r2SCAN predicts that Sr3N (R-3c) has a mean atomic volume of 37.6 A^3/atom.
r2SCAN+rVV10 predicts that the (010) surface of Nb5SiSb2 (Pnma) has a specific surface energy of 1.45 J m-2.
HSE06+D3 predicts that Ga5As5H5I2BrCl2 (Pmn2_1) has a calculated energy band gap of 2.24 eV.
r2SCAN+rVV10 gives NaGe3P3 (Pmc21) (temperature: 300) a largest eigenvalue of κ_lat (r2SCAN, phonon BTE, T = 300 K) of 9.09 W m-1 K-1, an isotope-pure κ_ph at T = 300 K, averaged over directions (BTE, r2SCAN) of 4.04 W m-1 K-1, a fractional four-phonon contribution to the inverse lifetime of heat-carrying phonons at 300 K from Boltzmann transport theory at the r2SCAN level of 11.6 %, a mean free path above which phonons carry half of the heat at 300 K (Boltzmann transport, r²SCAN) of 27.6 nm, a κ_lat along the a axis at 300 K from the phonon Boltzmann equation in r2SCAN of 9.09 W m-1 K-1 and a component of the lattice thermal conductivity tensor along b at 300 K (DFT-r2SCAN, BTE) of 0.81 W m-1 K-1.
r2SCAN gives WSc2C3 (P3_112) a calculated energy band gap of 0.00 eV.
Boltzmann equation in r2SCAN+U+rVV10 predicts that GaCuCl4 (P-42c) (temperature: 300) has a Tr(κ_ph)/3 at 300 K from the phonon Boltzmann equation at the r2SCAN+U level of 0.75 W m-1 K-1, a lattice thermal conductivity along the least conductive direction at 300 K (BTE, r2SCAN+U) of 0.66 W m-1 K-1, a ratio of maximum to minimum directional lattice thermal conductivity at 300 K from the Boltzmann transport equation with r2SCAN+U of 1.45, a mean relative phonon linewidth at 300 K (BTE, r2SCAN+U) of 5.88 % and an off-diagonal share of the phonon thermal conductivity at 300 K in an r2SCAN+U BTE calculation of 18.20 %.
r2SCAN gives Re3H (R-3c) a ΔE_f of 0.03 eV per atom.
strained cells' levels (r2SCAN, without spin-orbit coupling) predicts that ZnCsSb (P6_3/mmc) (temperature: 600, bands: hse06, carriers: holes, doping: 19) has a hole deformation potential of 3.2 eV.
HSE06 predicts that SnZnCd2Cs2Sb4 (C222) has a calculated energy band gap of 0.46 eV.
r2SCAN gives CoReSm (Cmcm) (remark: 4f moments left out; the magnetic order is undecided) a net spin moment of 0.27 μ_B/atom.
Boltzmann equation in PET-MAD, on a structure that the potential relaxed and DFT didn't predicts that YTl3O6 (Ia-3) (temperature: 300, grain: 50) has a Tr(κ_L)/3 at 300 K (BTE, ML interatomic potential) of 3.80 W m-1 K-1, a κ_ph at 300 K along the most thermally conductive direction, from the BTE using a machine learning potential (MLP) of 3.80 W m-1 K-1, a MLIP-BTE phonon thermal conductivity at 300 K, minimised over all directions of 3.80 W m-1 K-1, an anisotropy factor κ_lat(max)/κ_lat(min) at T = 300 K from the BTE with MLIP force constants of 1.00, an isotopically pure mean κ_L at 300 K (MLIP, BTE) of 3.80 W m-1 K-1 and an average phonon linewidth as a percentage of frequency at 300 K from a BTE calculation with a machine learning potential (MLP) of 3.40 %.
HSE06 gives KBO2 (potassium metaborate) (R-3c) a calculated energy band gap of 5.98 eV.
r2SCAN gives the (101) face of FeSn2 (iron distannide) (I4/mcm) a specific surface energy of 0.75 J m-2.
r2SCAN+rVV10 gives Y2CaSr6O9 (P-31m) a ΔE_f of -3.07 eV per atom.
r2SCAN gives Ga2NiLa (I4_1/amd) a bulk modulus K of 91 GPa.
r2SCAN predicts that Nb12CdSb3 (Fm-3) has a ΔE_f of -0.21 eV per atom.
phonons alone in r2SCAN, at 300 K gives ScMgZn2 (Fm-3m) a mean free path of conduction electrons at 300 K with the r2SCAN meta-GGA of 13.2 nm.
HSE06+D3 predicts that NbAg2TlSe4 (I-42m) has a calculated energy band gap of 0.76 eV.
r2SCAN+rVV10 predicts that TiCu2Se3 (C222) has a net spin moment of 0.00 μ_B/atom.
r2SCAN+rVV10 predicts that the In4Se3S2 (20-1) surface (C2/m) has a specific surface energy of 0.36 J m-2.
r2SCAN predicts that TaTiDyCaO4N2 (Pc) (remark: 4f moments left out) has a net spin moment of 0.00 μ_B/atom.
r2SCAN predicts that BaPO3F (Pnma) has a D_calc of 4.32 g/cm3, a ΔE vs. competing phases of -17 meV/atom and a cohesive energy (E_coh) of 5.57 eV per atom.
r2SCAN+rVV10 predicts that ordered Sn0.375Ge0.5Si0.125 (R3m) has a bulk modulus K of 62 GPa.
revTPSS predicts that Sc6Se3S4 (R3) has a ΔE_f of -1.95 eV per atom.
r2SCAN predicts that Tl2MnTeO6 (P-31c) has a ΔE_f of -1.36 eV per atom.
HSE06 gives InPb2TlSe4 (Cmmm) a calculated energy band gap of 0.64 eV.
a photodiode's simulation (drift-diffusion, with HSE06's gap and AMSET on r2SCAN's bands) predicts that Al2CTe (I-42d) (wavelength: 405, thickness: 400, diameter: 20, bias: 0.8, gap: HSE06, bands: semilocal) has a photodiode 3 dB bandwidth of 24.54 GHz, a quantum efficiency under 405 nm illumination of 51 %, a η × f_3dB of 12.59 GHz and a J_sat of 4316.4 A/cm².
r2SCAN predicts that ScO (scandium monoxide) (P6_3/mmc) has a room-temperature resistivity of 49.8 uOhm cm.
PBEsol predicts that Al2Co4MnSc (P4/mmm) has a bulk modulus K of 183 GPa.
r2SCAN predicts that B5PS (P6_3mc) has a mean atomic volume of 10.6 A^3/atom.
r2SCAN predicts that the ordered CuMgHg1.5Cd0.5GaTe5 (010) surface (C2) has a specific surface energy of 0.16 J m-2.
SCAN predicts that Mo2VBa2KO9 (P-3m1) has a net spin moment of 0.00 μ_B/atom.